Computed values

SrB₆ [Pm-3m, no. 221], uniaxial [110] strain of -2.4% | PET-OMAD-S (machine-learned potential) | atomic volume: 10.3 Å^3/atom
SnPt2S3Se3 [P3m1], +0.75% uniaxial strain along [11-20] | rev-vdW-DF2 | atomic volume: 21.1 Å^3/atom
As4S4TeSe [Imm2], +3% uniaxial strain along [100] | rev-vdW-DF2 | atomic volume: 27.7 Å^3/atom
Ta4MnS8 [P63/mmc] | PBE | atomic volume: 18.6 Å^3/atom